1. SnAs4O12 (Pbcn), gap: HSE06, wavelength: 589, thickness: 500: r2SCAN with spin-orbit coupling, by independent particles and with the shift to HSE06's gap, at 589 nm refractive index at 589 nm including spin-orbit coupling (for photon energies below the direct gap) 1.78, optical birefringence at λ = 589 nm (spin-orbit interaction included, provided ħω is below the direct bandgap) 0.049
2. MgHgTe2 (I-42d), temperature: 300: DFT-HSE06 lattice thermal conductivity (LTC) along the highest-LTC direction, HSE06-BTE, 300 K 1.20 W m⁻¹ K⁻¹, mean phonon thermal conductivity κ_ph at 300 K for isotopically pure material (Boltzmann transport, HSE06) 1.21 W m⁻¹ K⁻¹, four-phonon scattering fraction for heat-carrying phonons at 300 K (BTE, HSE06) 25.0 %, phonon mean free path at which the normalized cumulative κ_L reaches 0.5 (BTE with HSE06, T = 300 K) 91.2 nm, lattice thermal conductivity κ_a at 300 K (Boltzmann transport, HSE06 hybrid functional) 1.20 W m⁻¹ K⁻¹, κ_ph,b (300 K, HSE06 BTE) 1.20 W m⁻¹ K⁻¹